Simulation summary

Task: estimate the transition-state theory on HSE06-D3(BJ)//r2SCAN+rVV10 result for the reaction N-H* + HfCp2Me2 → N-Hf(C5H5)2Me* + CH4 (HfCp2Me2 = bis(cyclopentadienyl)dimethylhafnium) at a full inhibitor layer of acetic acid (bound by AcOH + NH2* → C2H3O2* + NH3; 4.3 per nm²) on a-Si3N4 with an areal density of 4.3 per nm² for NH2 and 4.3 per nm² for NH (1.16 nm² cell, gas at 10 Pa) (remark: not checked against measurements; from a constrained structure, not a true saddle; its edge-sharing tetrahedra may be unusually reactive; one patch of a glass that a learned potential made; the slab has a lower form; with estimated vibrations).
Answer: log10 of the net rate per site in s⁻¹ at 150 °C, ignoring competing reactions -16.4, log10 of the net rate per site in s⁻¹ at 250 °C, ignoring competing reactions -13.8 and log10 of the net rate per site in s⁻¹ at 350 °C, ignoring competing reactions -12.1

Q: What does transition-state theory on r2SCAN+rVV10 give for the reaction acetone → acetone* (bound by its C and its O) on amorphous Al2O3 with 7.2 OH per nm² (1.11 nm² cell, gas at 10 Pa) (remark: this method missed its lab check on sticking probabilities; a lower path may exist; includes a surface proton's move; one patch of a glass that a learned potential made; the product can fall back, so it assumes a further step that takes 1 s; the slab has a lower form)?
A: The log10 of the net rate per site in s⁻¹ at 150 °C, ignoring competing reactions is -6.8, the log10 of the net rate per site in s⁻¹ at 250 °C, ignoring competing reactions is -8.4, the log10 of the net rate per site in s⁻¹ at 350 °C, ignoring competing reactions is -9.5 and the log10 of the net rate per site in s⁻¹ at 450 °C, ignoring competing reactions is -10.3.